Computed values

- Zn2(CO3)S in P2: r2SCAN+rVV10 E_form -1.40 eV atom⁻¹